First-principles data

Crystal; Symmetry; Case; Functional; Remark; Result
Ta2ReOs; Fm-3m, #225; -; r2SCAN; -; "crystallographic density Dx 19.12 g/cm^3; energy above the convex hull of competing phases 28 meV/atom; E_coh per atom 8.32 eV per atom; DOS at the Fermi level 0.61 per eV per atom"
tetragonal TlInTe2; I4/mcm; -; the RPA on a reaction (on r2SCAN's orbitals, with some energies from r2SCAN+rVV10); with the correction of another form of a product; RPA energy release (−ΔE) for the O2 uptake reaction 4.46 eV per molecule
Ba2PtH6; Cmce, #64; -; r2SCAN; -; ΔEf -0.67 eV per atom
Si2(CN2)N2; Pc, #7; without spin polarization; r2SCAN+rVV10; -; mean atomic volume 12.6 Å^3/atom